DFT results

r2SCAN meta-GGA predicts that a F interstitial defect in IGZO (P2/m) (net charge -1, row-wise ordering of Ga and Zn atoms) has an average Bader charge of 3 O atoms 4.9 Å from the defect center of -1.31 e.
DFT (PBEsol) gives the band of the O-H stretch of OH bonded to Si (2 modes per cell) at the reacting site after the step O-H* + O-HfCl3* → (O)2HfCl2* + HCl (earlier: HfCl4 binds at O-H and loses Cl as HCl) on amorphous SiO2 with 4.1 OH per nm² (1.5 nm² cell) (remark: not checked against measurements; one small patch, and a learned potential made the glass; the product may have lower forms) an infrared intensity per cell for polarization perpendicular to the surface of 37 km/mol.